DFT results

crystal; case; functional; remark; result
Si(111), with one H on each top Si atom; etch step (*Si)3SiH + HBr(g) → (*Si)3SiBr + H2(g) (HBr replacing H), 1.15 nm² cell; r2SCAN+rVV10; this method missed its lab check on barriers; "activation barrier (from the adsorbed state) 1.19 eV; transition-state energy (relative to the separated reactants) 1.06 eV; reverse barrier (from the adsorbed products) 2.05 eV; overall barrier (largest rise from any state to a later one, desorption included) 1.19 eV"
amorphous SiO2 with 1.4 free OH per nm²; ligand transfer O* + SOCl2 → O-SOCl* + Cl*, which hands Cl to a top Si atom (originally bonded to 4 O), simulation cell with a 1.45 nm² cross-section parallel to the surface; RPBE//r2SCAN+rVV10; "not checked against measurements; one patch of a glass that a learned potential made; the barrier may be largely the molecule's release from another site; the site is in a strained three-membered ring; the surface is metastable, as it has a lower form"; "activation barrier (from the adsorbed state) 1.73 eV; transition-state energy (relative to the separated reactants) 1.85 eV; reverse barrier 1.99 eV; overall barrier (largest rise from any state to a later one) 1.85 eV"
Si0.5Ge0.5(100) with each Si–Ge dimer capped by OH at Si and H at Ge, alternating sides along the row; etch step (*Ge)(*GeH)(*Si)Si(OH) + HF(g) + H2O(g) → (*Ge)(*GeH)SiF(OH) + *SiH + H2O(g) (HF breaking the Si-Si back bond, with H2O as the proton's relay), Si site, nearest neighbors before the step: O 1.66 Å, Si 2.36 Å, Ge 2.40 Å, Ge 2.47 Å, bond broken: 2.36 Å, cell area: 1.22 nm²; HSE06-D3(BJ)//r2SCAN+rVV10; "r2SCAN+rVV10 missed its lab check on barriers; one random arrangement of the alloy; other bonds change too"; "activation barrier (from the adsorbed state) 1.77 eV; transition-state energy (relative to the separated reactants) 0.55 eV; reverse barrier (from the adsorbed products) 1.82 eV"